Computed values

| Crystal | Space group | System | Functional | Remark | Result |
|---|---|---|---|---|---|
| RbNa3Li12Si4O16 | I4/m | - | r²SCAN | - | one-dimensional rms displacement of Rb atoms at 0 K 0.047 Å; one-dimensional rms displacement of Na atoms at 0 K 0.069 Å; one-dimensional rms displacement of Li atoms at 0 K 0.080 Å; one-dimensional rms displacement of Si atoms at 0 K 0.042 Å; one-dimensional rms displacement of O atoms at 0 K 0.058 Å |
| α-tantalum hemicarbide | - | at a temperature of 600 K | r²SCAN | - | size of cubic forces relative to harmonic forces in per cent for classical thermal motion 15; percentage contribution of four-phonon processes to the scattering of heat-carrying phonons 25; tunnelling contribution as a percentage of thermal conductivity 0.00 |
| Sm3AgSiS7 | P63 | - | r²SCAN | 4f levels left out | calculated minimum direct band gap 2.26 eV |
| CrH16C8O2Br2 | P-1 | - | r2SCAN+rVV10 | - | vibrational contribution to the free energy at 50 K 224 meV/atom; vibrational contribution to the free energy at 100 K 223 meV/atom; vibrational contribution to the free energy at 200 K 216 meV/atom; vibrational contribution to the free energy at 298 K 206 meV/atom; vibrational contribution to the free energy at 600 K 156 meV/atom; vibrational contribution to the free energy at 1000 K 56 meV/atom |
| Sr2Ag(PO4)2 | C2/m | - | r2SCAN and HSE06 | - | electronic dielectric constant 3.06; ε_ionic 4.45; index of refraction (n) 1.75; double refraction 0.290; sub-bandgap reflectance 0.074; electronic polarizability 18.8 Å³ per formula unit |
| Sr3Ga3N5 | P-1 | - | r²SCAN | - | one-dimensional rms displacement of Sr atoms at 0 K 0.042 Å; one-dimensional rms displacement of Ga atoms at 0 K 0.037 Å; one-dimensional rms displacement of N atoms at 0 K 0.058 Å |
| CsAlSiO4 | Pna21 | holes | r2SCAN with spin–orbit coupling | - | S (900 K, doping 1e+18 cm⁻³) 835 uV/K; S (900 K, doping 1e+19 cm⁻³) 637 uV/K; S (900 K, doping 1e+20 cm⁻³) 438 uV/K; S (900 K, doping 1e+21 cm⁻³) 240 uV/K |
| Zn2GeSiP4 | I-4 | - | r²SCAN | - | constant-volume specific heat (Cv, 298 K) 0.479 J/g·K |
| YNiGe2 | Cmcm | - | r²SCAN | - | room-temperature resistivity 26.0 μΩ-cm |
| LiGaV4O8 | I-4 | - | r2SCAN+U | - | one-dimensional rms displacement of Li atoms at 298 K 0.096 Å; one-dimensional rms displacement of Ga atoms at 298 K 0.062 Å; one-dimensional rms displacement of V atoms at 298 K 0.062 Å; one-dimensional rms displacement of O atoms at 298 K 0.069 Å |
| WMo3Te2Se6 | P3m1 | - | HSE06 | - | electronic dielectric constant 13.2; index of refraction (n) 3.63; double refraction 1.438; sub-bandgap reflectance 0.323; electronic polarizability 50.1 Å³ per formula unit |
| Cu2CdO4 | I41/a | holes in the valence band | r2SCAN with spin–orbit coupling | The undoped crystal's own electrons and holes change the coefficient by 10 μV/K or more up to 10¹⁹ per cm³ at 600 K and up to 10²⁰ at 900 K, and the second set's often at heavier doping and lower temperature too. Those values, of which some even have their sign reversed, hang on the gap, and on giving electrons and holes the same relaxation time. r2SCAN usually makes a gap too narrow. HSE06 gives these bands a gap of 1.76 eV | S (900 K, doping 1e+18 cm⁻³) -233 uV/K; S (900 K, doping 1e+19 cm⁻³) -158 uV/K; S (900 K, doping 1e+20 cm⁻³) 301 uV/K; S (900 K, doping 1e+21 cm⁻³) 225 uV/K |